When the reaction [C4H9S]* + Hf(OiPr)4 → OiPr* + [C4H9S]Hf(OiPr)3 (Hf(OiPr)4 = tetraisopropoxohafnium) at a full inhibitor layer of butanethiol (bound by BuSH → C4H9S* + ½ H2; 5.7 per nm²) on bare Ru(0001) (1.57 nm² cell) is calculated with optB88-vdW//r2SCAN+rVV10 (remark: not checked against measurements; a structure isn't fully relaxed; a surface atom is drawn up, over an unknown barrier; an inhibitor lifts off the surface, over an unknown barrier; from a constrained structure, not a true saddle), the transition-state energy relative to the separated reactants is 5.61 eV and the reaction barrier from the adsorbed state is 6.73 eV.

When the reaction MoOF3* + H2 → MoHF3(OH)* on methyl-functionalized amorphous SiO2 representing SiOCH (Si-CH3 density 2.8 nm⁻², OH density 1.4 nm⁻²) after the surface reaction O-H* + MoOF4 → O-MoOF3* + HF (1.45 nm² supercell) is calculated with rev-vdW-DF2//r2SCAN+rVV10 (remark: not checked against measurements; one patch of a glass that a learned potential made; the reference surface relaxed to a lower form; the slab may have a lower form), the transition-state energy relative to the separated reactants is 2.04 eV and the energy change of reaction from isolated reactants to adsorbed products is 1.07 eV.

When the reaction [C2H4S2]H* + MoO2Cl2 → [C2H4S2]MoO2Cl* + HCl at a full inhibitor layer of 1,2-ethanedithiol (bound by ethanedithiol + NH2* → C2H5S2* + NH3; 3.4 per nm²), less one molecule per cell, on a-Si3N4 with 4.3 NH2/nm² and 4.3 NH/nm² (1.16 nm² supercell) is calculated with optB88-vdW//r2SCAN+rVV10 (remark: not checked against measurements; its edge-sharing tetrahedra may be unusually reactive; one patch of a glass that a learned potential made; the reference layer relaxed to a lower form; the slab has a lower form), the transition-state energy relative to the separated reactants is 0.06 eV, the reaction barrier from the adsorbed state is 0.95 eV, the energy change of reaction from isolated reactants to adsorbed products is -0.25 eV and the ΔE, separated reactants → separated products is -0.04 eV.

We ran optB88-vdW//r2SCAN+rVV10 on the reaction Hf(NMe2)4 → C8H23HfN4* + H* (by C-H scission; Hf(NMe2)4 = tetrakis(dimethylamido)hafnium) at a full inhibitor layer of trichloro(propyl)silane (bound by Si(nPr)Cl3 → SiC3H7Cl2* + Cl*; 2.0 per nm²), less one molecule per cell, on clean (111) facet of Cu (1.48 nm² supercell) (remark: not checked against measurements; the inhibitors move aside, over an unknown barrier) and found that its transition-state energy relative to the separated reactants is -0.79 eV, its reaction barrier from the adsorbed state is 0.75 eV and its energy change of reaction from isolated reactants to adsorbed products is -1.40 eV.